Simulation summary

Within SevenNet-l3i5 (machine-learned potential), NiPdF6(11-20) (R-3, rhombohedral) (7.4 Å thick film) is found to have a surface energy of 0.6 J/m2.
silver gallium telluride(010) (P2_1/c, monoclinic) (8.2 Å thick film) was studied in hybrid DFT (HSE06), where its surface energy equals 0.2 J/m2.
The (100) surface of ScSeS (P-1) (11.2 Å film) was studied in DFT (PBEsol), where its surface energy equals 0.7 J/m2.
AlZn2CaSi(100) (I-4m2, tetragonal) (6.0 Å thick film) was studied in r²SCAN+rVV10, where its surface energy equals 1.2 J/m2.
The (010) surface of MnB4 (Pnnm) (16.0 Å film) was studied in DFT (PBEsol), where its surface energy equals 4.2 J/m2.
The (110) surface of TaPtCuZn (F-43m) (17.4 Å film) was studied in DFT (r2SCAN), where its surface energy equals 2.0 J/m2.
Within DFT (r2SCAN), wolframite-type gallium tantalate(010) (P2/c, monoclinic) (11.2 Å thick film) is found to have a surface energy of 1.5 J/m2.
ZnTaTiC(11-20) (R3m, rhombohedral) (7.7 Å thick film) was studied in HISS+SOC (remark: doubtful: it includes the strain energy of another functional's geometry), where its surface energy equals 2.5 J/m2.